Computed values

Compound, Space group, Theory, "Computed band gap, with any spin-orbit shift, less the depth of the self-trapped hole's level [eV]"
defect chalcopyrite cadmium aluminum selenide, -, "derived from HSE06, and from the study of self-trapping (r2SCAN+rVV10, with the carrier's self-interaction removed), with any spin-orbit correction", 2.12
Ba6Ga10Al2O25, C2, "derived from HSE06, and from the study of self-trapping (r2SCAN, with the carrier's self-interaction removed), with any spin-orbit correction", 1.68
KNa10Al11O22, Cm, "derived from HSE06, and from the study of self-trapping (r2SCAN, with the carrier's self-interaction removed), with any spin-orbit correction", 2.60
K3AsO3, P213, "derived from HSE06, and from the study of self-trapping (r2SCAN+rVV10, with the carrier's self-interaction removed), with any spin-orbit correction", 2.87
BeK2S2, Ibam, "derived from HSE06, and from the study of self-trapping (r2SCAN, with the carrier's self-interaction removed), with any spin-orbit correction", 2.94
Na2Ge2O5, Pbca, "derived from HSE06, and from the study of self-trapping (r2SCAN, with the carrier's self-interaction removed), with any spin-orbit correction", 2.20
Na4BeGaGe4O13H, P1, "derived from HSE06, and from the study of self-trapping (r2SCAN, with the carrier's self-interaction removed), with any spin-orbit correction", 1.98
Zn2NH2F3, Cmcm, "derived from HSE06, and from the study of self-trapping (r2SCAN+rVV10, with the carrier's self-interaction removed), with any spin-orbit correction", 2.77